Computed values

[HSE06 (partly with r2SCAN force constants) + T-matrix and Boltzmann transport] 4H-CSi, niobium-on-silicon substitution, 4H structure, k site of the Si sublattice, defect charge -1, 2 unpaired spins, 1E20 defects/cm3, scattering by free electrons and holes omitted (remark: the same calculation in r2SCAN missed its lab check on dopants that give free carriers; the defect's scattering is probably a little low; leaves out scattering by the defect's spin or reorientation; rough, as its electronic state depends on the k-points): average rate of phonon scattering by defects at 2 THz = 1.0 ns⁻¹, average rate of phonon scattering by defects at 3 THz = 17 ns⁻¹, average rate of phonon scattering by defects at 4 THz = 290 ns⁻¹, average rate of phonon scattering by defects at 6 THz = 110 ns⁻¹, average rate of phonon scattering by defects at 8 THz = 89 ns⁻¹, average rate of phonon scattering by defects at 12 THz = 92 ns⁻¹
[r2SCAN+rVV10] single B atom adsorbed on a suspended 2H-MoTe₂ monolayer (remark: the same atoms are lower as another defect; not checked against measurements): ΔH_f for q = 0 with α-B as the reservoir = 3.43 eV
[r2SCAN+rVV10] 5-atom Co cluster on bare CoSi2(111), ending in a Si-Co-Si trilayer, most stable isomer not lying flat on the surface: min. d(Co–Co), intracluster = 2.29 angstrom, shortest bond length to surface Si = 2.26 angstrom, total Bader charge of the cluster = 0.26 e, sum of the Hirshfeld spin moments of the cluster atoms = 9.5 μB, binding energy of the cluster to the surface, relative to the free cluster in the same frozen geometry (positive if bound) = 12.40 eV
[r2SCAN on HSE06 geometries] HfO₄Zr (No. 7), pair made of a tungsten-on-hafnium substitution and a strontium-on-hafnium substitution, polar orthorhombic phase, Hf and Zr in alternate (001) planes, charge +1, spin 1/2, about C1 symmetry, nucleus: Hf with 7 O at 2.03 to 2.27 Å, 2.08 Å from the atom with the most spin (remark: this charge is never the stable one): Voronoi atomic spin population ρ = -0.013 electrons
[PBEsol with a finer k-mesh on r2SCAN+rVV10 geometries] ferroelectric Pca2_1 ZrO₂(001) film sandwiched between Mo(110) electrodes under short-circuit conditions, 8 cation planes thick, bcc Mo strained to fit the film, abrupt single-domain model, polarization counted from cubic fluorite, with 1/2 O added for each outermost cation at its top interface, polarized away from the top interface (remark: not checked against measurements; includes any change in the interface's reconstruction): uncorrected reaction energy for adding oxygen to the stoichiometric interface from O₂ at 0 K = -3.98 eV per O added
[r2SCAN+rVV10 with HSE06 band edges] CdMg₃Te₄ (No. 215), antimony-on-tellurium substitution, ordered alloy (remark: such peaks were too low in GaN; this method missed its lab check on levels): free-to-bound emission peak (radiative electron capture, initial q = 0) = 1.39 eV
[DFT (r2SCAN)] SeZn, pair made of a lithium-on-zinc substitution and an aluminum-on-zinc substitution, charge state 0, Cs symmetry: average Li–Se bond length (4 bonds of the defect Li, 64-site supercell, single k-point) = 2.478 angstrom, average Al–Se bond length (4 bonds of the defect Al, 64-site supercell, single k-point) = 2.409 angstrom, net μ_spin = 0 μB
[DFT (r2SCAN)] NTa₂ (No. 162), vacancy-mediated migration of gallium, Ta-site substitutional–vacancy pair, vacancy also on the Ta site: Q_B(Ga, TS) from Bader charge analysis = -0.03 e, m_Ga at the TS = 0 μB, defect relaxation volume in the saddle-point configuration = 0.7 Å³, d_min(Ga-N) at the TS = 2.13 angstrom, d_min(Ga-Ta) at the TS = 2.58 angstrom
[HISS] InGaZnO4 (P2/m), Al on Zn's site next to a vacancy of Zn, with its cations ordered, net spin 1 μB at charge 0 and 0 μB at charge -1 (remark: one charge is never the lowest (negative U); such values missed their lab check): PL band width W(0 K) for electron capture by the 0 state = 0.52 eV
[hybrid DFT (HSE06)] Ge, pair made of substitutional carbon and substitutional bismuth, at the measured lattice, charge 0, spin 1/2, about C3v symmetry, nucleus: C with 3 Ge at 2.03 to 2.04 Å and 1 Bi at 2.56 Å, part of the defect and with the most spin: smallest-magnitude principal component of the carbon-13 HFC tensor = 151 MHz, intermediate-magnitude principal value of the ¹³C hyperfine tensor = 151 MHz, principal ¹³C hyperfine coupling constant of largest magnitude = 246 MHz, core-polarization correction to the ¹³C Fermi-contact hyperfine coupling = -36.8 MHz
[RPBE//r2SCAN+rVV10] Si₀.₅Ge₀.₅ (100) (2x1, H termination, 1 H/dimer atom), reaction Si-H* + Sn(NMe2)4 → Si-Sn(NMe2)3* + HNMe2 (ligand exchange on a hydrogen-ended surface), 1.22 nm² surface cell (remark: not checked against measurements; one random arrangement of the alloy): reactant adsorption energy (negative if bound) = 0.68 eV, E(separated products) − E(separated reactants) = -0.09 eV, energy of reaction from isolated reactants to isolated products, at the best site identified = -0.25 eV, reaction energy ΔE, separated reactants → adsorbed products (before desorption) = 1.01 eV
[PBEsol on r2SCAN+rVV10 geometries] short-circuited capacitor of tetragonal P4mm PbTiO₃ (001) between a SrO-terminated SrRuO₃(001) bottom electrode and an Au(001) top electrode, N = 17 cation planes, TiO₂ termination, cubic-perovskite SrRuO₃ and fcc Au strained into registry with the film, abrupt monodomain model, P down obtained spontaneously from P up (remark: the same calculation in HSE06 missed its lab check; the top electrode is strained by up to 5.7%; sensitive to the k-mesh; carriers spilled into the film in r2SCAN+rVV10, so barriers and fields reflect a pinned band edge, not the interface): electron SBH at the interface on the tail side of the polarization vector = 0.79 eV, electron barrier height for polarization directed toward the interface = -0.30 eV, hole SBH at the interface on the tail side of the polarization vector = 0.82 eV, hole barrier height for polarization directed toward the interface = 1.91 eV
[PBEsol ΔSCF on r2SCAN+rVV10 geometries] clean (1̄11) face of HfO₂ in the monoclinic phase, surface Hf atom (bonded to 6 O, and to S of the adsorbate; 1.4 Å below the adsorbate-free surface's top heavy atom) beside intact adsorbed thiophene, surface coverage 0.76 nm⁻² (remark: its lab check passed, but had no case like this; its calibration, in a metal, may not carry over; less sure for a transition metal in a compound): Hf 4f7/2 core-level binding energy (CLBE, from the surface's pre-adsorption vacuum level, aligned to one measured peak) = 21.32 eV
[DFT (r2SCAN)] a-GaZnO (Ga:Zn = 5:1), 13 O atoms (those within 4 Å of the defect) at an O vacancy (charge 0; the missing O was bonded to 3 Ga; nearest metals Ga at 1.5 Å, Ga at 1.6 Å, Ga at 2.1 Å, Ga at 3.6 Å and Ga at 3.7 Å) (remark: not checked against measurements; a learned potential made the glass): mean initial-state O 1s core-level shift (CLS) in binding energy vs. the same atoms without the defect = -0.03 eV
[harmonic transition-state theory on RPBE//rev-vdW-DF2] decomposition of surface-bound CH₃C(CH)OH to surface-bound CH₃C(C)OH and hydrogen adatom on Ir(100): log10 of the rate constant of the forward reaction in s⁻¹ at 200 °C = 7.7, log10 of the rate constant of the forward reaction in s⁻¹ at 300 °C = 8.8, log10 of the rate constant of the forward reaction in s⁻¹ at 400 °C = 9.5, log10(k_rev/s⁻¹) at 300 °C, per site at unit coverages = -0.3
[DFT (LDA)] wurtzite AlN doped with 8.33% Y on the cation sites, biaxially strained (+1%) (0001) film, single Al₄₄Y₄N₄₈ SQS, coherent polarization reversal through the layered hexagonal phase (remark: not checked against measurements): polarization switching barrier = 302.0 meV per formula unit, ΔE(reversed − initial), same dopant site occupancy = 0.4 meV per formula unit
[RPBE] diffusion of the pair of substitutional Mg and a vacancy on Al sites along the Σ5 (310)[001] symmetric tilt grain boundary in L12 Al3Sc (remark: not checked against measurements): defect segregation energy, E_seg, from the Al₃Sc bulk to the boundary (negative for attraction) = -1.18 eV
[ωB97M-V/C-PCM//B3LYP-D4] splitting of the Si–N linkage of Si(OSiH₃)(NH₂)₂-NHSiH₃ (a molecular model of silicon oxynitride) by H₃PO₄ acting with the H₃O⁺ cation in aqueous media, with 3 extra waters treated explicitly, 1 mol L⁻¹ preassembled etchant, via an associative path other than the lowest path identified (remark: this method missed its lab check; ωB97M-V's Si-N barriers are far below those from measured etch rates): Δ‡G at 25 °C (greatest increase from the reactants or any preceding local minimum) = 44.4 kJ/mol
[transition-state theory on rev-vdW-DF2//r2SCAN+rVV10] alpha-AlF₃ (011̄2), 6-fold coordinated site, ligand transfer F* + NbCl5 → Cl* + NbFCl4, which hands Cl to a top Al atom (originally bonded to 6 F), 1.92 nm² surface cell (remark: r2SCAN+rVV10 missed its lab check on barriers; a higher saddle may lie on the way; a lower path may exist; the products lie above the transition state): log10 of the gas-surface reaction rate per open site in s⁻¹ at 1 Torr and 350 °C, gas phase as the initial state = 1.4, log10 of the rate coefficient in s⁻¹ for crossing the activation barrier from the adsorbed state, 150 °C = -1.2, log10 of the rate coefficient in s⁻¹ for crossing the activation barrier from the adsorbed state, 250 °C = 1.5, log10 of the rate coefficient in s⁻¹ for crossing the activation barrier from the adsorbed state, 350 °C = 3.3
[HISS] Hf on Si's site near the interface of Hf0.5Zr0.5O2/SiO2 on Si(001), 1.5 Å into the amorphous SiO2 from interface 2, the first interface of SiO2 with Hf0.5Zr0.5O2, at a site bonded to 4 O, Fermi level at the VBM of Si, against hcp Hf and Si (remark: one site in one model; a hybrid's energy for a metal is a doubtful reference; not checked against measurements): formation energy, charge state 0 = -0.93 eV
[RPBE//rev-vdW-DF2] reaction Hf(NH3)Cp2Cl2* → HfCp2Cl2* + NH3* on Hf/N-terminated HfN(100) (remark: this method puts whole depositions too far uphill): ΔE_rxn (species adsorbed separately) = -1.35 eV
[PBEsol on r2SCAN geometries] amorphous HfO2 and amorphous SiO2 between TiN(001) electrodes with 1.7 more O per nm², F on O's site (2.1 Å into the amorphous HfO2 from the electrode's outer plane; nearest its centre are F at 0.0 Å, Hf at 2.0 Å and Hf at 2.2 Å) in a stack (remark: atoms' shifts narrowly missed their lab check; one small model of the interface; the stack has a lower, rebuilt form): defect-induced initial-state Hf 4f core-level shift for one atom 2.0 Å from the defect center = 0.50 eV, defect-induced initial-state Hf 4f core-level shift for one atom 2.2 Å from the defect center = 0.17 eV, defect-induced initial-state Ti 2p core-level shift for one atom 2.3 Å from the defect center = -0.25 eV, defect-induced initial-state O 1s binding-energy shift for one atom 2.7 Å from the defect center (lower-valued of 2 site types at that distance) = 0.08 eV, initial-state contribution to the defect-induced O 1s binding-energy shift ΔE_B of an individual atom 2.7 Å from the defect center (algebraically higher of 2 distinct shifts at that distance) = 0.23 eV, change in O 1s binding energy on introducing the defect (initial-state model, 2-atom average at 2.8 Å from the defect centre) = 0.14 eV
[r2SCAN+rVV10] slab model of the monoclinic Hf₀.₅Zr₀.₅O₂ (001) surface (P21/c, free-standing, 6 cation layers), planes alternating Hf and Zr, 2×1 in-plane supercell, unpassivated, 1 Be substituting Hf plus 1 O vacancy per 53 Å² surface cell, dopants mid-film (remark: not checked against measurements; its sign can depend on which middle layer the dopants took): vacuum-level offset relative to its undoped value (high-E_vac face minus low-E_vac face, labelled prior to doping) = 0.32 eV
[hybrid DFT (HSE06)] monoclinic O₂Zr (No. 14), osmium-on-zirconium substitution, charge +1, spin 3/2, about C1 symmetry, nucleus: O with 1 Os at 1.94 Å and 2 Zr at 2.23 to 2.25 Å, 1.94 Å from the atom with the most spin: PAW-sphere p spin population of the atom = 0.124 electrons
[r2SCAN on HSE06 geometries] ZrSiO4 (I41/amd), Al on Si's site next to F on O's site, charge -1, spin 1/2, about Cs symmetry, nucleus: F with 1 Al at 1.74 Å and 2 Zr at 2.25 to 2.36 Å, part of the defect, 2.25 Å from the atom with the most spin: Voronoi atomic spin population ρ = 0.034 electrons
[PBEsol on r2SCAN geometries] ordinary-density a-SiO₂ from a bond-switching model, with one extra Mo atom, charge state q = +1, electron chemical potential at midgap, average over the cells' most stable sites (remark: not checked against measurements; the glass is a bond-switching model): solution energy with respect to elemental bulk Mo = 5.53 eV, solution energy relative to a free molybdenum atom = -1.59 eV
[dielectric-dependent range-separated hybrid r2SCAN] Ru on W's site beside an adatom of H in free-standing monolayer 2H-WS2 (remark: such values missed their lab check): (+1/0) thermodynamic transition level above the valence band edge = 1.30 eV, (+1/0) thermodynamic transition level below the conduction band edge = 1.63 eV, defect level ε(+1/0) with respect to the vacuum level = -5.13 eV, (0/-1) thermodynamic transition level above the valence band edge = 2.21 eV, (0/-1) thermodynamic transition level below the conduction band edge = 0.72 eV, defect level ε(0/-1) with respect to the vacuum level = -4.22 eV
[DD-RSH-CAM] Al₃GaP₄ (No. 215), carbon-on-phosphorus substitution, ordered alloy (remark: this method missed its lab check): most positive stable charge state = 0.00 e, lowest charge state that is stable = -1 e
[DFT (r2SCAN)] a-InGaO (In:Ga = 2:1), O atom (bonded to 3 In and 1 Ga; 3.14 Å from the defect) at an O vacancy holding one H (charge +1; as H on metal; the missing O was bonded to 2 In and 2 Ga; nearest metals In at 1.9 Å, Ga at 2.0 Å, In at 2.1 Å, Ga at 2.9 Å and Ga at 3.6 Å) (remark: not checked against measurements; a learned potential made the glass; includes a lasting rearrangement of the glass; without the cell's charged background, about 0.2 eV higher per unit of positive charge; with the core hole its sign may differ): initial-state oxygen 1s core-electron binding energy minus its mean value in the film without defects = 0.10 eV, initial-state O 1s core-level binding energy shift relative to the same atom in the defect-free structure = -0.08 eV
[HISS] α-Al2O3 (R-3c), interstitial Mo, net spin 1 μB at charge +5 and 2 μB at charge +4 (remark: the same atoms are lower as another defect; an unsure charge correction): generalized coordinate change ΔQ, charge states +5/+4 = 1.02 amu^½ Å, maximum atomic displacement between charge states +5 and +4 = 0.09 angstrom
[harmonic transition-state theory on RPBE//rev-vdW-DF2] decomposition of adsorbed RhCl(PF₃)₂ to adsorbed RhCl(PF₃) and adsorbed PF₃ on Rh(111) with 11.4 preadsorbed Al atoms per nm², surface cell area 1.57 nm² (remark: the surface itself rearranges; counts from the reactant's rearranged layer; the top may be too high, as its layer is in a higher form than the reactant's; the search may have missed a lower arrangement of the layer; may be too fast, as any rise to the separated fragments isn't counted): log₁₀ of the surface reaction probability per collision from the gas phase at 300 °C = 0.0
[LC-ωPBE-D3(BJ)/SMD//B3LYP-D4] H₃PO₄ cleavage of the Si-O bond of SiH(CH₃)₂-OSiH₃, a cluster model of a silylated oxide or low-k film, in water, 3 additional explicit water molecules, 1 M etchant, direct pathway without adduct formation (remark: this method missed its lab check; the change with temperature is unreliable): log₁₀(k_TST/s⁻¹) per bond (80 °C, [etchant] = 1 M) = -1.5, log₁₀(k_TST/s⁻¹) per bond (160 °C, [etchant] = 1 M) = -0.5